Computed values

Ca5 K1 Sb3 [P4/nmm] was studied in r2SCAN+rVV10, where its weighted surface energy of the Wulff shape equals 0.48 J m-2, its area fraction of the dominant facet family in the Wulff shape equals 45 %, its flatness of the equilibrium crystal habit equals 1.77, its elongation ratio of the Wulff shape equals 1, its sphericity (Wulff construction) equals 0.87 and its nanoparticle formation energy (size 5 nm) equals -0.829 eV/atom.

a (111)-oriented Cs4 F10 Zn3 surface [Cmce] was studied in r2SCAN, where its valence band maximum below the vacuum level equals 6.12 eV.

Within r2SCAN, RaAgAuGeS4 [C2] is found to have a density of 5.91 g/cm^3, an energy above the convex hull of competing phases of 0 meV atom⁻¹ and an atomization energy per atom of 3.80 eV/atom.

Ba3Ho2O5Cl2 [I4/mmm] was studied in r2SCAN, where its K0 equals 73 GPa.